reaction MoO* → Mo* + O* on Si-terminated Mo₃Si(110) precovered with 14.8 Si per nm², 1.35 nm² surface supercell / r2SCAN+rVV10//rev-vdW-DF2 (remark: the same calculation in rev-vdW-DF2 missed its lab check on clean surfaces' barriers; the surface itself rearranges; the layer has a lower arrangement that the search missed; the barrier may be too high, as the path starts above the reactants' lowest state; the saddle has no imaginary mode on a rigid slab; a lower path, on which other bonds change too, may exist) / reverse barrier referenced to the products adsorbed separately 1.47 eV
SiHCl₃* scission to SiHCl₂* + Cl* over Ni-terminated δ-phase Ni₂Si (100) (lattice axes b < a < c) carrying 5.7 preadsorbed CO per nm², 1.05 nm² surface supercell / r2SCAN+rVV10//rev-vdW-DF2 (remark: the same calculation in rev-vdW-DF2 missed its lab check on clean surfaces' barriers; the layer rearranges into a higher form than its reference, and a lower one may exist; the saddle has no imaginary mode on a rigid slab; the barrier may be too low, as DFT didn't follow the whole path) / reverse barrier referenced to the products adsorbed separately 1.26 eV
N₂O* → NO* + N* step on an Ru(0001) slab with 3.1 Me-amd per nm² already adsorbed, 1.59 nm² cell, Me-amd: N,N'-dimethylacetamidinate / optB88-vdW//rev-vdW-DF2 (remark: the same calculation in rev-vdW-DF2 missed its lab check on clean surfaces' barriers; the layer rearranges into a higher form than its reference, and a lower one may exist) / reverse barrier referenced to the products adsorbed separately 2.42 eV
decomposition of WOF* to WF* + O* over silicon-terminated tetragonal WSi₂(112) with preadsorbed fluorine (9.6 atoms/nm²), 1.24 nm² surface supercell / RPBE//rev-vdW-DF2 (remark: the surface itself rearranges; the barrier may be too high, as the path starts above the reactants' lowest state; may include a further rebuilding of the surface) / reverse barrier referenced to the products adsorbed separately 1.38 eV
elementary step SiH₂I₂* → SiHI₂* + H* on the Co/Si-terminated CoSi(100) surface precovered by 2.6 acac nm⁻², 1.56 nm² cell, acac: acetylacetonate / r2SCAN+rVV10//rev-vdW-DF2 (remark: the same calculation in rev-vdW-DF2 missed its lab check on clean surfaces' barriers; the slab's lower magnetic state isn't used) / reverse barrier referenced to the products adsorbed separately 0.49 eV / energy of the activated complex relative to the reactant in the gas phase -0.99 eV
the reaction H2O2* → OOH* + H* on Rh(111) precovered with 11.9 O per nm², 1.01 nm² cell / RPBE//rev-vdW-DF2 (remark: the layer rearranges into a higher form than its reference, and a lower one may exist; an adsorbed state may be short-lived) / reverse barrier referenced to the products adsorbed separately 0.11 eV
reaction SiH₃CH₃* → CH₃* + SiH₃* on Ni/Si-terminated NiSi(111) precovered with 1.3 iPr-amd per nm², 1.54 nm² cell, iPr-amd: N,N'-diisopropylacetamidinate / rev-vdW-DF2 (remark: this method missed its lab check on clean surfaces' barriers; only an estimate, as no saddle converged) / reverse barrier referenced to the products adsorbed separately 2.10 eV / energy of the activated complex relative to the reactant in the gas phase 0.78 eV
elementary step SiH₂Cl₂* → SiH₂Cl* + Cl* on CoSi₂(111) (Si termination) with CO pre-adsorbed at 3.6 per nm², 1.12 nm² surface supercell / RPBE//rev-vdW-DF2 / reverse barrier referenced to the products adsorbed separately 1.16 eV / energy of the activated complex relative to the reactant in the gas phase 1.34 eV / transition-state destabilization relative to the clean surface, both energies referenced to the gas (positive = less stable) 0.15 eV
surface reaction SiH₂Cl₂* → SiHCl₂* + H* over PtSi(011), Si-terminated, axes b < a < c, with a preadsorbed F density of 5.1 per nm², 1.58 nm² surface supercell / RPBE//rev-vdW-DF2 / reverse barrier referenced to the products adsorbed separately 0.36 eV
hydrogen transfer to the surface (Si₃H₈* → SiH₃SiHSiH₃* + H*) on Si-terminated C54-TiSi₂(111) with an initial I adatom density of 5.9 nm⁻², 1.36 nm² surface supercell / RPBE//rev-vdW-DF2 (remark: the surface itself rearranges; the layer rearranges into a higher form than its reference, and a lower one may exist; the layer has a lower arrangement that the search missed) / reverse barrier referenced to the products adsorbed separately 0.48 eV
H elimination from adsorbed Si₃H₈ to adsorbed SiH₃SiHSiH₃ on Si-terminated IrSi(011) (lattice axes b < a < c) carrying 7.6 preadsorbed Si/nm², 1.57 nm² surface supercell / RPBE//rev-vdW-DF2 / reverse barrier referenced to the products adsorbed separately 1.22 eV / energy of the activated complex relative to the reactant in the gas phase 0.58 eV
decomposition of TaCl₅* to TaCl₄* + Cl* over aluminum-terminated Al₃Ta(110) with preadsorbed iodine (4.3 atoms/nm²), 1.4 nm² surface supercell / rev-vdW-DF2 (remark: this method missed its lab check on clean surfaces' barriers; the layer rearranges into a higher form than its reference, and a lower one may exist; an adsorbed state may be short-lived) / reverse barrier referenced to the products adsorbed separately 0.67 eV